[r²SCAN+D3(BJ)] KOsOBr4 (space group C2/m), -1.6% uniaxial strain along [001]: atomic volume = 25.0 A^3/atom
[rev-vdW-DF2] demicheleite-(Br) (BiSBr) (space group Pnma) (remark: doubtful): harmonic average of the effective mass of holes over crystal directions = 0.940 m_0
[DFT (PBEsol)] O6SbSrTa (space group P312): formation energy from the elements = -2.51 eV atom⁻¹
[DFT (PBEsol)] O6V2Y (space group C2/m): formation energy from the elements = -2.74 eV atom⁻¹